DFT results

| crystal | space group | functional | result |
|---|---|---|---|
| Au2Zn2Sb | I4/mmm | DFT (r2SCAN) | interband ε2 at 3 eV 14; interband ε2 at 5 eV 5.0 |
| Ba5P5I3 | C2/m | r2SCAN+rVV10 | interband ε2 at 3 eV 3.5; interband ε2 at 5 eV 5.9 |
| Hf2Ru3Ga | P4/mmm | DFT (r2SCAN) | interband ε2 at 0.5 eV 17; interband ε2 at 0.75 eV 6.1; interband ε2 at 1 eV 7.2; interband ε2 at 1.25 eV 12; interband ε2 at 1.5 eV 14; interband ε2 at 2 eV 17 |
| Pd4AuIn | C2/m | DFT (r2SCAN) | interband ε2 at 0.5 eV 33; interband ε2 at 0.75 eV 28; interband ε2 at 1 eV 27; interband ε2 at 1.25 eV 23; interband ε2 at 1.5 eV 19; interband ε2 at 2 eV 15 |
| Ta4Cu2N | Fd-3m | DFT (r2SCAN) | interband ε2 at 3 eV 16; interband ε2 at 5 eV 9.7 |
| Hf5B6 | Cmmm | DFT (r2SCAN) | interband ε2 at 0.5 eV 34; interband ε2 at 0.75 eV 26; interband ε2 at 1 eV 25; interband ε2 at 1.25 eV 21; interband ε2 at 1.5 eV 14; interband ε2 at 2 eV 14 |
| Sc5HfZn4 | P4/mmm | DFT (r2SCAN) | interband ε2 at 3 eV 11; interband ε2 at 5 eV 6.4 |
| HfOsSi | P-62m | DFT (r2SCAN) | interband ε2 at 0.5 eV 19; interband ε2 at 0.75 eV 25; interband ε2 at 1 eV 29; interband ε2 at 1.25 eV 21; interband ε2 at 1.5 eV 16; interband ε2 at 2 eV 11 |
| MoAs2S | C2/m | DFT (r2SCAN) | interband ε2 at 0.5 eV 8.3; interband ε2 at 0.75 eV 14; interband ε2 at 1 eV 17; interband ε2 at 1.25 eV 13; interband ε2 at 1.5 eV 12; interband ε2 at 2 eV 11 |
| LaMg2AuIn | I4mm | DFT (r2SCAN) | interband ε2 at 3 eV 7.5; interband ε2 at 5 eV 5.7 |
| Y3Pd7Ge2 | I4/mmm | DFT (r2SCAN) | interband ε2 at 0.5 eV 35; interband ε2 at 0.75 eV 28; interband ε2 at 1 eV 21; interband ε2 at 1.25 eV 21; interband ε2 at 1.5 eV 23; interband ε2 at 2 eV 22 |
| CaNbAl11 | C2/m | DFT (r2SCAN) | interband ε2 at 0.5 eV 86; interband ε2 at 0.75 eV 69; interband ε2 at 1 eV 65; interband ε2 at 1.25 eV 56; interband ε2 at 1.5 eV 51; interband ε2 at 2 eV 37 |
| Ti4Fe3Pt | P4/mmm | DFT (r2SCAN) | interband ε2 at 3 eV 19; interband ε2 at 5 eV 9.9 |
| CsV2TeO8 | P-3 | DFT (r2SCAN) | interband ε2 at 3 eV 1.9; interband ε2 at 5 eV 2.5 |
| Hf3Co2Rh | Cmmm | DFT (r2SCAN) | interband ε2 at 0.5 eV 41; interband ε2 at 0.75 eV 40; interband ε2 at 1 eV 26; interband ε2 at 1.25 eV 17; interband ε2 at 1.5 eV 13; interband ε2 at 2 eV 15 |
| Hf4IrPd | P4/mcc | DFT (r2SCAN) | interband ε2 at 3 eV 11; interband ε2 at 5 eV 9.3 |
| Nb4AuIn | Cmmm | DFT (r2SCAN) | interband ε2 at 3 eV 20; interband ε2 at 5 eV 12 |
| Ca2Cu4Al5 | Fmmm | DFT (r2SCAN) | interband ε2 at 0.5 eV 81; interband ε2 at 0.75 eV 41; interband ε2 at 1 eV 34; interband ε2 at 1.25 eV 29; interband ε2 at 1.5 eV 29; interband ε2 at 2 eV 19 |
| CaAuGe | Pnma | DFT (r2SCAN) | interband ε2 at 0.5 eV 17; interband ε2 at 0.75 eV 21; interband ε2 at 1 eV 23; interband ε2 at 1.25 eV 26; interband ε2 at 1.5 eV 17; interband ε2 at 2 eV 14 |
| Pt2Cu5Ge | Pbam | DFT (r2SCAN) | interband ε2 at 0.5 eV 119; interband ε2 at 0.75 eV 67; interband ε2 at 1 eV 37; interband ε2 at 1.25 eV 30; interband ε2 at 1.5 eV 23; interband ε2 at 2 eV 15 |
| SrMg2Ag4 | I4/mmm | DFT (r2SCAN) | interband ε2 at 0.5 eV 37; interband ε2 at 0.75 eV 43; interband ε2 at 1 eV 46; interband ε2 at 1.25 eV 44; interband ε2 at 1.5 eV 27; interband ε2 at 2 eV 8.9 |
| ScAu2Al | P63/mmc | DFT (r2SCAN) | interband ε2 at 3 eV 14; interband ε2 at 5 eV 9.4 |
| PdAl6Si2 | P-62m | DFT (r2SCAN) | interband ε2 at 3 eV 24; interband ε2 at 5 eV 4.6 |
| Ti2CrIr | P4/mmm | DFT (r2SCAN) | interband ε2 at 3 eV 24; interband ε2 at 5 eV 15 |